Crystal & Symmetry & Case & Method & Remark & Result \\
\hline
TaW2MoP4 & P-6m2 & (11-20) surface, 4.8 Å film & r2SCAN meta-GGA & - & D(E) averaged from about 0.2 eV below to about 0.2 eV above E$_F$ 0.389 states/eV per atom \\
VWMoGe6 & Fmm2 & (100) surface, 7.0 Å film & r2SCAN meta-GGA & - & D(E) averaged from about 0.2 eV below to about 0.2 eV above E$_F$ 0.587 states/eV per atom; near-E$_F$ spin polarization -7.55 %; largest atomic spin magnetic moment 2.192 μB \\
PtPd6Ag2 & C2/m & (100) surface, 16.6 Å film & DFT (PBEsol) & - & D(E) averaged from about 0.2 eV below to about 0.2 eV above E$_F$ 1.453 states/eV per atom \\
Cr$_5$Al(100) surface & Cmmm, orthorhombic & t$_{film}$ = 8.2 Å & BLYP & doubtful & D(E) averaged from about 0.2 eV below to about 0.2 eV above E$_F$ 0.777 states/eV per atom; near-E$_F$ spin polarization -7.17 %; largest atomic spin magnetic moment 2.146 μB \\
Zr$_5$FePt$_2$(010) surface & Pbam, orthorhombic & t$_{film}$ = 10.3 Å & HISS & - & D(E) averaged from about 0.2 eV below to about 0.2 eV above E$_F$ 0.560 states/eV per atom \\
Pd$_2$AgGa(110) surface & P4/mmm, tetragonal & t$_{film}$ = 8.2 Å & r2SCAN meta-GGA & doubtful & D(E) averaged from about 0.2 eV below to about 0.2 eV above E$_F$ 0.294 states/eV per atom \\
Ir3Ni & - & (100) film, about 8 Å thick, with Pt for the outermost Ir & r2SCAN meta-GGA & - & D(E) averaged from about 0.2 eV below to about 0.2 eV above E$_F$ 0.932 states/eV per atom; near-E$_F$ spin polarization -19.33 %; largest atomic spin magnetic moment 0.851 μB \\
ScZrZn3 & - & (010) film, about 13 Å thick (on the ordered crystal's own axes), with Lu for the outermost Sc & WC & - & D(E) averaged from about 0.2 eV below to about 0.2 eV above E$_F$ 0.724 states/eV per atom \\
Sc$_2$BiO$_2$(101) surface & I4/mmm, tetragonal & t$_{film}$ = 3.5 Å & HSE06 hybrid DFT & - & D(E) averaged from about 0.2 eV below to about 0.2 eV above E$_F$ 0.258 states/eV per atom \\
PtZn$_3$ & I4/mmm, tetragonal & - & DFT-LDA & - & D(E) averaged from about 0.2 eV below to about 0.2 eV above E$_F$ 0.231 states/eV per atom; mean Fermi velocity ⟨v$_F$⟩ 9.773 10⁵ m/s \\
Rh$_3$NiGa$_2$(110) surface & P4/mmm, tetragonal & t$_{film}$ = 6.3 Å & DFT (PBEsol) & - & D(E) averaged from about 0.2 eV below to about 0.2 eV above E$_F$ 0.887 states/eV per atom; near-E$_F$ spin polarization -22.97 %; largest atomic spin magnetic moment 0.937 μB \\
Nb4InB2P & P-6m2 & (11-20) surface, 4.9 Å film & SG4 & - & D(E) averaged from about 0.2 eV below to about 0.2 eV above E$_F$ 0.606 states/eV per atom \\